trigonal ordered K0.5Na0.5CdSb [#164], (11-20) surface plane, 7.2 Å film | r2SCAN meta-GGA | ionization energy 4.01 eV
cubic SnRhZrLi [#216], (110) surface plane, 4.5 Å film | HSE06 hybrid DFT | ionization energy 3.18 eV
cubic PtSbAs [#198], (001) surface plane, 12.4 Å film | r2SCAN meta-GGA | ionization energy 4.96 eV
TiSiC2 [P3m1], (11-20) surface, 4.9 Å film | HSE06 hybrid DFT | ionization energy 4.56 eV
ZrS2, Se atom occupying a S lattice site (SeS) in a sheet, 5.56% Se | optB86b-vdW | ionization energy 6.52 eV
MgCaO2, (010) slab, about 9 Å thick | r2SCAN meta-GGA | ionization energy 4.59 eV
YWN3 [Pmc21], (010) surface, 5.9 Å film | HISS | ionization energy 6.35 eV
orthorhombic Lu2Te3 [#70], (001) surface plane, 6.3 Å film | HISS+SOC | ionization energy 5.32 eV